Simulation summary

## SrZrAs2O8 (space group C2/m)
r2SCAN results
bulk-to-shear modulus ratio: 1.53
longitudinal speed of sound: 4.97 km/s
transverse sound velocity: 2.93 km/s
average sound velocity: 3.25 km/s
Debye temperature: 392 K
amorphous limit of the lattice thermal conductivity: 0.99 W/m·K